{"compound": "InGaZnO₄ (amorphous, quench rate = 270 K/ps)", "system": "O atom (bonded to 1 Ga and 3 Zn at 1.94 to 2.11 Å), defect-free, quenched sample 7", "method": "HSE06 on r2SCAN geometries", "remark": "such values missed their lab check; a learned potential made the glass", "quadrupole coupling C_Q of ¹⁷O [MHz]": -2.50}